We ran r2SCAN meta-GGA on a neutral platinum vacancy (next to 12 Pt) in Mo1 Pt3 (P4/mmm) (supercell of 36 atoms) and found that its D(E) averaged from about 0.4 eV below to about 0.4 eV above EF is 0.829 states/eV per atom.
When the (10-10) surface of Y2IrGa3 (P63/mmc) (9.4 Å film) is calculated with HSE06 hybrid DFT, the work function φ is 3.1 eV.
When a neutral hafnium vacancy in Hf1 O4 Sn1 (I4̄m2) (pure-element reservoirs, 30-atom supercell) is calculated with DFT (PBEsol), the defect formation energy is 18.3 eV.
We ran DFT (PBEsol) on V3Al (P4/mmm) and found that its D(E) averaged from about 0.4 eV below to about 0.4 eV above EF is 0.867 states/eV per atom.